compound  space group  case  theory  formation energy [eV/atom]
orthorhombic vanadium(III) phosphate  Cmcm  -  r2SCAN+rVV10  -2.6
CsInGe2Te6  P1  -  r2SCAN+rVV10  -0.4
trigonal C$_{2}$KPtRb  P-3m1  -  r2SCAN meta-GGA  -0.2
tetragonal Ge$_{2}$Th$_{3}$  P4/mbm  -  r2SCAN meta-GGA  -0.7
ZnTa2O6  P21/c  no spin  r2SCAN meta-GGA  -2.8
Ti6InAlN2  Fm-3m  -  r2SCAN meta-GGA  -1.0
tetragonal AlBeInTe$_{4}$  I-4  -  HSE06 hybrid DFT  -0.5
NaPt2AlO6  C2/m  -  r2SCAN+rVV10  -1.5